First-principles data

Compound & Symmetry & Theory & Result \\
\hline
Pb2HfTiO6 & P4mm & PBEsol & lowest zone-centre optic mode frequency (negative when imaginary) -65.18 cm⁻¹; mean electronic dielectric constant ε$_{∞}$ 6.778; n$_{∞}$ (orientational average) 2.603 \\
L12 TaRh$_{3}$ & Pm$\bar{3}$m & MACE-MPA-0 (machine-learned potential) & lowest zone-centre optic mode frequency (negative when imaginary) 114.1 cm⁻¹ \\
YAlN2 & R-3m & PBEsol & lowest zone-centre optic mode frequency (negative when imaginary) 168.1 cm⁻¹; mean electronic dielectric constant ε$_{∞}$ 8.214; n$_{∞}$ (orientational average) 2.866; optical anisotropy Δn (n$_{e}$ − n$_{o}$) 0.057 \\
F8 Mg3 Pb1 & Cmmm & PET-MAD-S 1.6 (machine-learned potential) & lowest zone-centre optic mode frequency (negative when imaginary) -129.4 cm⁻¹ \\